formula & symmetry & method & remark & result \\
\hline
Sc$_2$WRu$_5$B$_2$ & P4/mbm & DFT (r2SCAN) & metallic, and in good metals electrons carry most of the heat & bulk over shear modulus 2.06; longitudinal sound speed 6.49 km/s; transverse sound speed 3.52 km/s; mean sound speed 3.93 km/s; Debye temperature 493 K; minimum lattice thermal conductivity 1.3 W/(m K) \\
YMn2PaO8 & C2 & r²SCAN+U & - & net moment 0.5 μB/atom \\
La$_5$AsSe$_4$ & I4/mmm & r²SCAN+rVV10 & - & states at the Fermi level per eV per atom of its element (La 5d) 0.76; states at the Fermi level per eV per atom of its element (La 4f) 0.18; states at the Fermi level per eV per atom of its element (As 4s) 0.002; states at the Fermi level per eV per atom of its element (As 4p) 0.076; states at the Fermi level per eV per atom of its element (Se 4p) 0.064 \\
Fe$_5$Pt & Cmmm & DFT (r2SCAN) & - & elastic constant (C11) 318 GPa; elastic constant (C12) 164 GPa; elastic constant (C13) 101 GPa; elastic constant (C22) 263 GPa; elastic constant (C23) 161 GPa; elastic constant (C33) 326 GPa \\
CeY$_2$N$_3$ & P$\bar{3}$m1 & DFT (r2SCAN) & - & absorption of a small sphere in water (400 to 700 nm) 9.7 μm²/μm³; absorption of a small sphere in water (700 to 1350 nm) 11 μm²/μm³ \\
CaBi$_3$O$_6$ & R$\bar{3}$ & DFT (r2SCAN) & - & electrons per atom (filled shells, Bi 6s) 1.7; band centre from the Fermi level (filled shells, Bi 6s) -8.77 eV; electrons per atom (filled shells, Bi 6p) 1.3; band centre from the Fermi level (filled shells, Bi 6p) -4.22 eV; electrons per atom (filled shells, O 2p) 5.0; band centre from the Fermi level (filled shells, O 2p) -2.92 eV \\
Ni$_{12}$GaGe$_3$ & P4/mmm & DFT (r2SCAN) & - & electrons per atom (filled shells, Ni 3d) 8.9; band centre from the Fermi level (filled shells, Ni 3d) -2.01 eV; electrons per atom (filled shells, Ga 4s) 1.3; band centre from the Fermi level (filled shells, Ga 4s) -7.42 eV; electrons per atom (filled shells, Ga 4p) 2.5; band centre from the Fermi level (filled shells, Ga 4p) -4.38 eV \\
CrZrTaO$_6$ & P4$_2$nm & hybrid DFT (HSE06) & - & calculated least direct gap 4.20 eV; calculated band gap with spin-orbit coupling 4.04 eV \\
ScTiAu$_4$Al$_2$ & P4/mmm & DFT (r2SCAN) & - & resistivity times mean free path along worst axis 17.2 ×10⁻¹⁶ Ω m² \\
Sr$_3$PuO$_6$ & R$\bar{3}$ & r²SCAN+U & - & nearest neighbours (Pu–O) 2.07 Å; nearest neighbours (Sr–O) 2.46 Å \\
SrPtF$_6$ & R$\bar{3}$ & DFT (r2SCAN) & - & mean Bader charge (Sr) 1.77 e; mean Bader charge (Pt) 2.05 e; mean Bader charge (F) -0.64 e \\
C$_{13}$H$_{17}$N$_5$OS$_2$Zn & P$\bar{1}$ & r²SCAN+rVV10 & - & electrons per atom (filled shells, Zn 3d) 9.9; band centre from the valence band top (filled shells, Zn 3d) -4.76 eV; electrons per atom (filled shells, C 2p) 2.7; band centre from the valence band top (filled shells, C 2p) -5.14 eV; electrons per atom (filled shells, O 2p) 4.7; band centre from the valence band top (filled shells, O 2p) -3.93 eV \\